crystal, case, experiment, functional, calculated maximum gap around the Fermi energy [eV], calculated HOMO-LUMO gap [eV]
wurtzstannite Cu2ZnGeS4, "B_Ge defect, 1 in 4", "undoped Cu2ZnGeS4 (orthorhombic, Pmn21): band gap = 2.04 eV", HSE06, 1.918, 0.000